Calculated properties

B4N3P (R-3m), +1.5% [1-100]/[11-20] shear strain
functional: LDA
effective mass of electrons: 0.67 m_0

KAg2PS4 (I-42m)
functional: PBEsol+D3
effective mass of electrons: 0.22 m_0

α-GaAsO4 (P3121)
functional: RPBE+D3
effective mass of electrons: 0.46 m_0

Zn2HfSnO6 (R3), biaxially strained by +1.2% in the (11-20) plane
functional: PBEsol
effective mass of electrons: 0.28 m_0

MgCdTe2 (P3m1), at a pressure of 4 GPa
functional: PBEsol
effective mass of electrons: 0.12 m_0

LaLuSc2O6 (P-3m1)
functional: r2SCAN
effective mass of electrons: 0.92 m_0

AlInN2 (P4/mmm)
functional: PBEsol
remark: doubtful
effective mass of electrons: 0.32 m_0

Sn3Ge2SiN8 (Pm)
functional: revTPSS
effective mass of electrons: 0.18 m_0

alpha-V2O5 (Pmmn), biaxially strained by +1.5% in the (100) plane
functional: LDA
remark: doubtful: it relaxed to a cell whose proportions differ from the given one's by over 8%
effective mass of electrons: 1.96 m_0

In3GaAl2N6 (Cm), biaxially strained by -1.2% in the (001) plane
functional: rev-vdW-DF2
effective mass of electrons: 0.14 m_0

SiPBr (Ima2)
functional: PBE+D3(BJ)
effective mass of electrons: 0.50 m_0

Li8S3O (Pm-3m)
functional: PBE
effective mass of electrons: 0.47 m_0

BaHgSe2 (R-3m)
functional: r2SCAN
effective mass of electrons: 0.36 m_0

Al5NP4 (Imm2), uniaxial strain ∥ [010]: +0.8%
functional: PBE
effective mass of electrons: 0.45 m_0

YNbO4 (P21), biaxially strained by -3% in the (001) plane
functional: PBEsol
effective mass of electrons: 1.55 m_0

GaAlBP3 (C2221)
functional: PBE
effective mass of electrons: 0.34 m_0